With r2SCAN+rVV10, we obtain for the reaction SiMe3(NMe2) → SiMe3* + NMe2* (SiMe3(NMe2) = (dimethylamino)trimethylsilane) on W(110) with a (2×1) array of threefold-coordinated O adatoms at a coverage of 0.5 ML (lateral cell area: 1.13 nm²) (remark: not checked against measurements) an E(adsorbed products) − E(separated reactants) of -1.52 eV.
With HSE06 ΔSCF on r2SCAN+rVV10 geometries, we obtain for a C atom (in C4H10Ga; bonded to 3 H and C; C-C 1.54 Å) of reacted GaEt3 (split into C4H10Ga (on Al and O) and C2H5 (on Al)) on bare (0001) surface of α-Al2O3 (adsorbed at an areal density of 0.73/nm²) (remark: not checked against measurements; other products may be lower) a C 1s core-level shift (CLS) referenced to the C atom with 3 H and one C as neighbors in an isolated GaEt3 molecule of -0.32 eV.
Calculations on an O atom (of a hydroxyl; neighbours Ga at 2.00 Å (which has 5 O), In at 2.22 Å (6 O), In at 2.26 Å (5 O); H at 0.983 Å; 0.98 Å from the defect) at interstitial H (charge -1; as a hydroxyl; nearest metals Ga at 2.3 Å, In at 2.4 Å, Zn at 2.7 Å, In at 2.7 Å and Zn at 2.8 Å) in amorphous In-Ga-Zn-O (In:Ga:Zn = 2:1:2) with LAK ΔSCF on r2SCAN geometries (remark: a learned potential made the glass; it may ionize in a larger cell; metals trap two of the electrons, and in HSE06 such forms are almost never as stable as charge +1; without the cell's charged background, about 0.2 eV higher per unit of positive charge) yield a XPS chemical shift ΔEb of the O 1s level relative to its mean in the defect-free film of 1.86 eV.
With HISS, we obtain for interstitial fluorine in amorphous indium gallium zinc oxide (In:Ga:Zn = 2:1:1) (fluoride site in the -1 state, F bound to 2 In (2.14, 2.19 Å), EF at the CB edge, ref. ½F2) (remark: a learned potential made the glass; not checked against measurements; one site in one model) a charged-state formation energy (q = -1) of -4.04 eV.